In8Bi3 in C2/m
functional: r²SCAN+rVV10
mean Bader charge on indium atoms: 0.10 e
mean Bader charge on bismuth atoms: -0.26 e

alpha-KMo2O2(PO4)(P2O7)
functional: r²SCAN+U
μ0M: 0.086 T

MnAmOTe2 in C2/m
functional: r²SCAN
n(Mn 3d) per atom summed over filled states: 5.4
manganese 3d band centre (filled states only, Fermi level at zero): -3.54 eV
n(Am 6d) per atom summed over filled states: 1.6
americium 6d band centre (filled states only, Fermi level at zero): -4.54 eV
n(Am 5f) per atom summed over filled states: 6.5
americium 5f band centre (filled states only, Fermi level at zero): -0.67 eV

SrCuF4 in I4/mcm
functional: HSE06
theoretical energy gap: 5.56 eV

Mg2PdAg in Fm-3m
functional: r²SCAN
reflectance at a wavelength of 450 nm: 60 %
reflectance at a wavelength of 550 nm: 64 %
reflectance at a wavelength of 633 nm: 89 %
reflectance at a wavelength of 650 nm: 91 %

LaCu2In2 in I4/mmm
functional: r²SCAN
ε″ (interband, 0.5 eV): 39
ε″ (interband, 0.75 eV): 40
ε″ (interband, 1 eV): 31
ε″ (interband, 1.25 eV): 19
ε″ (interband, 1.5 eV): 13
ε″ (interband, 2 eV): 14

KNp2Se6 in Immm
functional: r²SCAN+rVV10
average Bader volume per K atom: 21.5 Å3
average Bader volume per Np atom: 20.1 Å3
average Bader volume per Se atom: 31.2 Å3

Pb2MgTeO6 in Fm-3m
functional: HSE06
theoretical smallest valence-to-conduction band separation at the same k-point: 4.22 eV
theoretical band gap with SOC: 3.82 eV
theoretical minimum direct band gap with spin-orbit coupling: 3.82 eV